r2SCAN+rVV10 predicts that the (10-14) surface of GaSb(BO3)2 in R-3 has a specific surface energy of 0.43 J/m².

r2SCAN meta-GGA gives the MoRe2B6 (310) surface in Cmcm a specific surface energy of 3.26 J/m².

r2SCAN+rVV10 gives the trifluorosulfonium tetrafluoroborate (11-20) surface in R3m a specific surface energy of 0.15 J/m².

r2SCAN meta-GGA gives the ErNi6Si4 (10-11) surface in P-6m2 (nonmagnetic calculation) a specific surface energy of 1.90 J/m².

r2SCAN meta-GGA predicts that the arsenopyrite-type FeAsSe (11-1) surface (nonmagnetic calculation) has a specific surface energy of 1.22 J/m².

r2SCAN meta-GGA gives the Sr5Ge2N6 (112) surface in C2/c a specific surface energy of 0.91 J/m².

r2SCAN meta-GGA gives the TlBa3Cu8Te2Se6 (111) surface in P4/mmm a specific surface energy of 0.35 J/m².

r2SCAN+rVV10 predicts that the ordered BeTe0.25Se0.75 (210) surface in P-43m has a specific surface energy of 1.08 J/m².

r2SCAN+rVV10 gives the (0001) surface of Y2InTe4 in R-3m a specific surface energy of 0.14 J/m².

r2SCAN meta-GGA predicts that the Hf3Ge (310) surface in P42/n has a specific surface energy of 2.03 J/m².

DFT (PBEsol) predicts that the ZnSc8Hf6N15 (133) surface in C2/m has a specific surface energy of 1.49 J/m².

r2SCAN meta-GGA gives the ScMgRhSn (310) surface in F-43m a specific surface energy of 0.95 J/m².